DFT results

compound, symmetry, system, theory, remark, result
La2MgNi2, P4/mbm, "Mg 2p, reference: magnesium, in space group 194", r2SCAN, -, binding energy below the Fermi energy 48.79 eV; core-level ΔEb -0.71 eV; initial-state CLS -0.70 eV; final-state contribution to the core-level shift -0.01 eV
Fe2Mo3O8, Cmc21, -, r2SCAN+U, has imaginary modes, frequency of the most unstable phonon mode -55 1/cm; highest lattice vibrational frequency 824 1/cm
AsTeSe, C2/m, -, r2SCAN+rVV10, -, volumetric elastic modulus 22 GPa
Ba2InGaO5, Imma, electrons as charge carriers, r2SCAN with spin–orbit coupling, -, Seebeck coefficient S at T = 300 K and doping concentration 1e+18 cm⁻³ -334 uV/K; Seebeck coefficient S at T = 300 K and doping concentration 1e+19 cm⁻³ -152 uV/K; Seebeck coefficient S at T = 300 K and doping concentration 1e+20 cm⁻³ -41 uV/K
Ca2V3O8, P63, -, r2SCAN+U, -, mean atomic volume 12.4 A^3/atom
Cu2HgSiSeS3, Cm, -, r2SCAN, -, average frequency weighted by the Cu partial VDOS 111 1/cm; average frequency weighted by the Hg partial VDOS 57 1/cm; average frequency weighted by the Si partial VDOS 367 1/cm; average frequency weighted by the Se partial VDOS 162 1/cm; average frequency weighted by the S partial VDOS 269 1/cm
Cs2TiGe3O9, P63/m, at a temperature of 600 K, r2SCAN, -, cubic anharmonic force as a percentage of the harmonic force at classical thermal displacements 24; four-phonon share of heat-carrying phonon scattering in per cent 25; Wigner coherence term as a percentage of total κL 50
BaAu2(SO4)4, C2/m, -, r2SCAN, -, percent a-axis strain at 1% volumetric strain 0.63; Δb/b (%) per 1% ΔV/V 0.06; Δc/c (%) per 1% ΔV/V 0.58